Simulation summary

r2SCAN gives a (101)-oriented surface of ScRhGe in Pnma (Ge termination above Sc) a work function of 3.49 eV.
r2SCAN with HSE06 band edges predicts that O vacancy in Ba4Zr3TiO12 in I4mm (site 2a at 0 0 -0.0) (remark: further charges may be stable; By its imaginary polar vibration the perfect crystal would distort at 0 K, and these numbers are for the undistorted form) has an emission width at 300 K (hole capture at charge +1) of 0.72 eV.
r2SCAN gives a neutral B vacancy in Ta3B4 in Immm (site 4i at 0 0 0.44, B-rich) a formation energy of 0.87 eV.
r2SCAN gives a (001)-oriented surface of La5Pt2 in C2/c (LaPt termination above La) a tensile surface stress averaged over directions of 0.9 N/m.
r2SCAN+rVV10 with HSE06 band edges predicts that Sc on Mg's site in MgAl2S4 in R-3m (in the growth that favours it most) has a formation energy with Fermi level in mid gap of -0.56 eV.
HSE06 predicts that a substitutional silicon impurity at the gallium site in CuAu-I ordered In0.5Ga0.5As in P-4m2 (ordered mixed crystal) has a net spin moment (charge +1) of 0 μB.
HSE06 predicts that a substitutional yttrium impurity at the calcium site in CaLaAgTe3 in P2_1/m has a transition level above valence band (+1/0) of 1.23 eV and a transition level below conduction band (+1/0) of 0.03 eV.
r2SCAN with HSE06 band edges gives a substitutional fluorine impurity at the oxygen site in double perovskite Ba2DySbO6 (Δμ at the growth limit of lowest defect ΔH_f) a formation energy with Fermi level at valence band top (charge +1) of -1.99 eV, a formation energy with Fermi level at valence band top (charge 0) of 2.54 eV and a formation energy with Fermi level at valence band top (charge -1) of 6.35 eV.